Calculated properties

* 0.5 µm, 1×10¹⁵ cm⁻³ doped InP layer: diode avalanche simulation with ionisation coefficients from HSE06-matched PBE bands and PBE phonons reverse bias at breakdown 26.1 V
* 10 um 3C-C with 2E15/cm3 doping: PBE bands corrected to HSE06 with PBE electron-phonon scattering, in energy-diffusion and device equations reverse bias at breakdown 2140 V, maximum field strength at breakdown 2.45 MV/cm
* 9 µm thick 2H-BN layer with a doping concentration of 2 × 10¹⁵ cm⁻³: VASP (PBE) reverse bias at breakdown 3970 V, field at which the electron ionization coefficient α equals 10⁴ cm⁻¹ 8.79 MV/cm, E_th,h 7.24 eV
* 3C-SiC voltage-blocking layer 10 µm thick with a dopant concentration of 3.5·10¹⁵ cm⁻³: PBE bands corrected to HSE06 with PBE electron-phonon scattering, in energy-diffusion and device equations reverse bias at breakdown 837 V, maximum field strength at breakdown 1.14 MV/cm
* 7e15 cm⁻³ doped 4H-GaN of thickness 10 µm: VASP (mBJ) reverse bias at breakdown 2200 V, maximum field strength at breakdown 2.86 MV/cm, electron drift velocity under breakdown conditions 0.807 10⁷ cm/s
* 10-micrometer layer of the 2H polytype of AlGaN2 with 2 × 10¹⁶ dopant atoms/cm³: Quantum ESPRESSO (PBE) reverse bias at breakdown 1300 V, maximum field strength at breakdown 3.28 MV/cm, log₁₀ of the tunnelling current density J_t at the breakdown voltage -4.00 A/cm², electron drift velocity under breakdown conditions 0.958 10⁷ cm/s